Calculated properties

* tetragonal TaTiMoPd in #99: r2SCAN density of states within about 0.2 eV of the Fermi level 0.724 states/eV per atom, mean Fermi velocity 3.649 10⁵ m/s